Sr3In11 in Immm, r2SCAN structure, axes a < b < c
functional: LAK
product ρλ of resistivity and mean free path (constant mean free path, along a): 18.2 ×10⁻¹⁶ Ω m²
product ρλ of resistivity and mean free path (constant mean free path, along b): 25.8 ×10⁻¹⁶ Ω m²
product ρλ of resistivity and mean free path (constant mean free path, along c): 19.3 ×10⁻¹⁶ Ω m²
product ρλ of resistivity and mean free path (constant mean free path, from the conductivity's mean over directions): 20.6 ×10⁻¹⁶ Ω m²

ZrNi4Zn in F-43m, #216, relaxed using the r2SCAN functional
functional: DFT-HSE06
product ρλ of resistivity and mean free path (constant mean free path): 16.3 ×10⁻¹⁶ Ω m²